DFT results

crystal  space group  system  functional  remark  result
ordered Si$_{0.75}$Ge$_{0.25}$TeI  #1  -0.75% (010) biaxial strain  rVV10  -  elastic strain energy 0.441 meV atom⁻¹; average in-plane stress (tensile positive) -0.269 GPa
ordered BeS$_{0.2}$Te$_{0.8}$  #160  -1% (10-10) biaxial strain  SevenNet-l3i5 (machine-learned potential)  -  elastic strain energy 1.323 meV atom⁻¹; average in-plane stress (tensile positive) -1.026 GPa
barium calcium phosphide (BaCa$_2$P$_2$)  #164  ε_[11-20] = +1.5%, uniaxial  DFT (r2SCAN)  -  elastic strain energy 1.182 meV atom⁻¹; uniaxial stress (+ tensile, − compressive) 0.819 GPa
InGa6P7  R3m  -2% biaxial strain in the (0001) plane  MACE-MPA-0 (machine-learned potential)  -  elastic strain energy 8.753 meV atom⁻¹; average in-plane stress (tensile positive) -3.293 GPa
intermetallic Zr$_2$TiCu  #123  +2% (100) biaxial strain  SevenNet-0 (machine-learned potential)  -  elastic strain energy 3.286 meV atom⁻¹; average in-plane stress (tensile positive) 1.511 GPa
ordered Sn$_{0.25}$Si$_{0.75}$  #156  ε_[0001] = -1%, uniaxial  PET-OMat-S (machine-learned potential)  -  elastic strain energy 1.044 meV atom⁻¹; uniaxial stress (+ tensile, − compressive) -1.415 GPa
AlAsB$_2$P$_2$  #44  +0.5% (100) biaxial strain  MACE-MPA-0 (machine-learned potential)  -  elastic strain energy 0.452 meV atom⁻¹; average in-plane stress (tensile positive) 0.974 GPa
SrLu2S2H4  I4/mmm  +1% uniaxial strain along [100]  AM05  -  elastic strain energy 0.636 meV atom⁻¹; uniaxial stress (+ tensile, − compressive) 1.426 GPa
intermetallic CoNi$_5$  #123  ε_[110] = -1.6%, uniaxial  MACE-MPA-0 (machine-learned potential)  -  elastic strain energy 1.424 meV atom⁻¹; uniaxial stress (+ tensile, − compressive) -2.550 GPa
Ag2HgSnS4  I-42m  -1% uniaxial strain along [001]  DFT-PBEsol  -  elastic strain energy 0.193 meV atom⁻¹; uniaxial stress (+ tensile, − compressive) -0.256 GPa
cesium copper bismuth chloride (CsCu$_2$BiCl$_6$)  #148  ε_[0001] = -3%, uniaxial  DFT (r2SCAN)  -  elastic strain energy 0.515 meV atom⁻¹; uniaxial stress (+ tensile, − compressive) -0.141 GPa
AgAuS2  C2/m  +2% uniaxial strain along [100], other dimensions held  HSE06+D3(BJ)  -  elastic strain energy 1.257 meV atom⁻¹; uniaxial stress (+ tensile, − compressive) 0.990 GPa
ordered MgAs$_{0.5}$P$_{3.5}$  #1  -1% (001) biaxial strain  DFT (LDA)  -  elastic strain energy 1.394 meV atom⁻¹; average in-plane stress (tensile positive) -1.170 GPa
HgTl2PbCl4  C2/m  -3% biaxial strain in the (100) plane, other dimensions held  r2SCAN+SOC  -  elastic strain energy 9.516 meV atom⁻¹; average in-plane stress (tensile positive) -1.806 GPa
ordered Mg$_{0.5}$Cd$_{0.5}$S$_{0.5}$Se$_{0.5}$  #156  +3% (0001) biaxial strain  PET-MAD-S 1.6+D3(BJ) (machine-learned potential)  -  elastic strain energy 11.64 meV atom⁻¹; average in-plane stress (tensile positive) 2.397 GPa
scandium thallium tin bromide (ScTlSnBr$_6$)  #149  ε_[1-100] = -1.5%, uniaxial  r2SCAN+rVV10  -  elastic strain energy 0.143 meV atom⁻¹; uniaxial stress (+ tensile, − compressive) -0.084 GPa
Si4C3Ge  Pmm2  +1% biaxial strain in the (001) plane  rev-vdW-DF2  doubtful  elastic strain energy 2.247 meV atom⁻¹
ordered Mg$_{0.75}$Zn$_{0.25}$O  #65  +2.4% (001) biaxial strain  rigid-ion Morse (force field)  -  elastic strain energy 11.28 meV atom⁻¹; average in-plane stress (tensile positive) 7.739 GPa
BiO$_4$Rb$_2$Sb  #5  ε_[100] = +3%, uniaxial  DFT (r2SCAN)  -  elastic strain energy 1.920 meV atom⁻¹; uniaxial stress (+ tensile, − compressive) 0.965 GPa
B$_3$Ca$_5$FO$_9$  #8  ε_[010] = -1.5%, uniaxial  MACE-MPA-0 (machine-learned potential)  -  elastic strain energy 1.056 meV atom⁻¹; uniaxial stress (+ tensile, − compressive) -1.735 GPa
K$_2$Na$_2$OSe  #99  -1.6% (100) biaxial strain  vdW-DF-cx  -  elastic strain energy 2.441 meV atom⁻¹; average in-plane stress (tensile positive) -1.048 GPa
AlAsIn$_2$P$_2$  #156  (0001) biaxial strain, ε$_∥$ = -4.5%, ε$_⊥$ = 0  DFT (r2SCAN)  -  elastic strain energy 60.46 meV atom⁻¹; average in-plane stress (tensile positive) -9.531 GPa
zinc indium tin nitride (ZnIn$_2$SnN$_4$)  #82  sheared by +6.75% between the [100] and [001] axes  PET-OMat-S+D3(BJ) (machine-learned potential)  -  elastic strain energy 18.32 meV atom⁻¹; tangential stress 5.902 GPa
intermetallic Ta$_2$ZnAl  #38  +3% (001) biaxial strain  PET-MAD-S 1.6 (machine-learned potential)  -  elastic strain energy 26.54 meV atom⁻¹; average in-plane stress (tensile positive) 8.391 GPa